Simulation summary

Compound & System & Theory & Remark & Result \\
\hline
m-HfO2 (111) slab in vacuum (P21/c, 5 cation layers) & NH3 coverage of 3 per 49 Å² on each side & r2SCAN on r2SCAN+rVV10 geometries & not checked against measurements & surface formation energy (mean of both faces, relative to the crystal and free NH3 at 0 K) 0.5 J m-2; energy with respect to the bulk monoclinic (P21/c) phase and isolated NH3 at 0 K 137.6 meV per cation; adsorption energy per NH3 relative to the bare film (negative if favorable) -1.045 eV \\
m-ZrO2 (100) slab in vacuum (P21/c, 6 cation layers) & Cl substituted for O at 2 Cl per O, 1 O replaced per 28 Å² on each face & HSE06 on r2SCAN+rVV10 geometries & not checked against measurements & surface formation energy (mean of both faces, relative to the crystal and free HCl and H2O at 0 K) 0.9 J m-2; energy above the monoclinic bulk (space group P21/c), with HCl and H2O referenced to the free molecules at 0 K 257.0 meV per cation; E(products) − E(reactants) per O replaced by 2 Cl when the clean slab reacts with HCl and liberates H2O -1.266 eV; magnitude of the vacuum potential step across the slab 0.00 eV; shift in bulk-based ionization potential from the bare-slab value (averaged over both surfaces) 1.14 eV \\
free-standing (112)-oriented anatase TiO2 film (I41/amd, 6 cation layers thick) & clean slab & PBEsol on r2SCAN+rVV10 geometries & not checked against measurements & surface formation energy (mean of both faces) 0.9 J m-2; magnitude of the vacuum potential step across the slab 0.01 eV \\
freestanding Hf0.5Zr0.5O2 membrane with (110) faces and 8 cation layers, derived from the polar oIII polymorph (Pca2_1) & polar axis: c, cation order: alternating Hf/Zr planes, cell: 2×1, adsorbates: none & r2SCAN+rVV10 & not checked against measurements & surface formation energy (mean of both faces) 2.0 J m-2; relative energy with the bulk monoclinic (P21/c) phase set to zero 602.9 meV per cation; parent-crystal ΔE vs. bulk monoclinic (P21/c) 39.3 meV per cation; magnitude of the vacuum potential step across the slab 0.00 eV \\
free-standing rs-MgO(100) (bulk space group Fm-3m, thickness of 8 cation layers) & ε∥ = +2% (biaxial), no surface passivation & r2SCAN on r2SCAN+rVV10 geometries & not checked against measurements & surface formation energy (mean of both faces, relative to the equally strained crystal) 1.2 J m-2; energy relative to the bulk rock salt (Fm-3m) phase without strain 182 meV per cation; energy of the equally strained crystal that it was cut from relative to the bulk rock salt (Fm-3m) phase without strain 12.3 meV per cation; magnitude of the vacuum potential step across the slab 0.00 eV \\
a free-standing (01-12) film of 6 cation layers cut from α (corundum, R-3c) Al2O3 & indexed on a 4.8 × 4.8 × 13.0 Å cell, bare & r2SCAN+rVV10 & not checked against measurements & surface formation energy (mean of both faces) 2.2 J m-2; energy relative to the bulk α (corundum, R-3c) phase 553.9 meV per cation; magnitude of the vacuum potential step across the slab 0.01 eV \\
free-standing (110) film of 3 cation layers cut from zinc blende (F-43m) GaN & indexed with a = 4.5 Å, b = 4.5 Å, c = 4.5 Å, no adsorbates & LDA on r2SCAN+rVV10 geometries & not checked against measurements & surface formation energy (mean of both faces) 2.2 J m-2; total energy with respect to the bulk wurtzite structure (space group P63mc) 1327.9 meV per cation; energy of the crystal that it was cut from relative to the bulk wurtzite (P63mc) phase 11.4 meV per cation; magnitude of the vacuum potential step across the slab 0.00 eV \\
8-cation-layer α-Ga2O3(01-12) slab (corundum, R-3c) in vacuum & indices for (a, b, c) = (5.0, 5.0, 13.4) Å, 3 H2O(ads) per 27 Å² on each side & r2SCAN+rVV10 & this method missed its lab check & surface formation energy (mean of both faces, relative to the crystal and free H2O at 0 K) -0.6 J m-2; adsorption energy per H2O relative to the bare film (negative if favorable) -1.341 eV \\